Simulation summary

- PdTeI2 in P-1: HSE06 + spin-orbit coupling undoped conductivity σ divided by scattering time τ at 300 K 0.00016 ×10¹⁸ per Ω m s, undoped conductivity σ divided by scattering time τ at 600 K 0.050 ×10¹⁸ per Ω m s, undoped conductivity σ divided by scattering time τ at 900 K 0.46 ×10¹⁸ per Ω m s
- Mg2FeF6 in #136: r2SCAN+U energy above hull (E_hull) 6 meV atom⁻¹, density ρ 3.56 g/cm³
- Ag2Zr3OF12 in #166: r2SCAN electronic contribution to the dielectric constant 2.91, real part of the refractive index 1.71, birefringence Δn 0.002, reflectance in the transparent region below the gap 0.068, electronic polarizability 21.2 Å³ per formula unit, highest infrared-active longitudinal optical mode frequency 690 cm⁻¹
- strontium hafnate in #63, electrons in the conduction band: r2SCAN + spin-orbit coupling maximum PF/τ at 300 K 6.3 ×10¹⁰ W/(m K² s), maximum PF/τ at 600 K 24 ×10¹⁰ W/(m K² s), maximum PF/τ at 900 K 49 ×10¹⁰ W/(m K² s)
- ScIrSi in #62: HSE06 + spin-orbit coupling intrinsic Scc(300 K) 52 μV/K, intrinsic Scc(600 K) 73 μV/K, intrinsic Scc(900 K) 79 μV/K
- Ca2(O2)Br3 in C2/m: r2SCAN+rVV10 one-dimensional rms displacement of Ca atoms at 298 K 0.137 angstrom, one-dimensional rms displacement of O atoms at 298 K 0.151 angstrom, one-dimensional rms displacement of Br atoms at 298 K 0.134 angstrom
- CuCr5Se8 in #216, at a temperature of 600 K: r2SCAN phonon frequency at 50% of cumulative κ_lat (grain size 100 nm) 49 cm⁻¹, phonon frequency at 90% of cumulative κ_lat (grain size 100 nm) 104 cm⁻¹
- Zn2AuGaTe4 in #121: r2SCAN powder d_eff 121 pm/V, max. d_SHG (all polarizations parallel) 165 pm/V, Miller's delta 0.147 pm/V